Simulation summary

HSE run on quartz (SiO2) [P3_221, trigonal], S–Na defect pair (S_{O}–Na_{i}), lowest-energy structure taken separately for each charge (remark: not checked against measurements) finished: acceptor level (0/−) above Ev = 5.50 eV